First-principles data

HSE run on MnGa6 (space group Cmcm), Cd substituting for Ga (site 2 of 3), 1 in 24 finished: density of states within about 0.4 eV of the Fermi level = 0.218 states/eV per atom
r2SCAN+rVV10 run on scandium cobalt boride Sc2Co6B (space group Fm-3m, #225) finished: density of states within about 0.4 eV of the Fermi level = 0.955 states/eV per atom
TM run on Ni-Al compound Ni3Al (space group P6_3/mmc, #194), neutral nickel monovacancy, 24 atoms/cell finished: density of states within about 0.4 eV of the Fermi level = 0.890 states/eV per atom, spin polarisation near the Fermi level = -25.27 %, largest spin moment on one atom = 0.251 μB
HSE06+D3(BJ) run on tantalum selenide Ta2Se (space group P4/nmm, #129) finished: density of states within about 0.4 eV of the Fermi level = 0.497 states/eV per atom
vdW-DF run on Sr-La-Ir-Ga compound SrLaIr2Ga2 (space group P-3m1, #164) finished: density of states within about 0.4 eV of the Fermi level = 0.584 states/eV per atom
TM run on hafnium nickel antimonide HfNi6Sb (space group P4/mmm, #123) finished: density of states within about 0.4 eV of the Fermi level = 0.544 states/eV per atom
OFR2 run on zirconium aluminum nitride Zr3AlN2 (space group P6_3/mmc, #194), carbon replacing nitrogen, substitution level 1/12 finished: density of states within about 0.4 eV of the Fermi level = 0.444 states/eV per atom
HSE run on magnesium lanthanum silicide Mg2LaSi2 (space group P4/mmm, #123) finished: density of states within about 0.4 eV of the Fermi level = 0.272 states/eV per atom
r2SCAN+SOC run on Ca3AlO (space group Pm-3m), Na substituting for Ca, 1 in 24 finished: density of states within about 0.4 eV of the Fermi level = 0.518 states/eV per atom
vdW-DF-cx run on Ni-Cu-Al compound Ni4Cu3Al7 (space group Amm2, #38) finished: density of states within about 0.4 eV of the Fermi level = 0.271 states/eV per atom
r²SCAN run on D019 WIr3 (space group P63/mmc), As substituting for W, 1 in 6 finished: density of states within about 0.4 eV of the Fermi level = 0.545 states/eV per atom
HSE run on ordered Hf0.5Ti0.5Al2 (space group F-43m, #216), gallium replacing aluminum, substitution level 1/32 finished: density of states within about 0.4 eV of the Fermi level = 0.250 states/eV per atom
DFT-LDA run on niobium tungsten palladium silicide NbWPd2Si2 (space group P2_1/m, #11), platinum replacing palladium (site 1 of 2), substitution level 1/8 finished: density of states within about 0.4 eV of the Fermi level = 0.500 states/eV per atom
HSE run on half-Heusler ZrNiBi finished: density of states within about 0.4 eV of the Fermi level = 0.512 states/eV per atom
r2SCAN+rVV10 run on NiAl2O4 (space group Fd-3m), Ge substituting for Al, 1 in 16 (remark: doubtful: the cells may be in different spin or electronic states, so their differences needn't come from the stated change) finished: density of states within about 0.4 eV of the Fermi level = 0.131 states/eV per atom, largest spin moment on one atom = 1.635 μB
r²SCAN run on lithium barium niobium oxide LiBa5Nb4O15 (space group R-3m, #166), neutral oxygen monovacancy (site 1 of 3), 25 atoms/cell finished: density of states within about 0.4 eV of the Fermi level = 0.284 states/eV per atom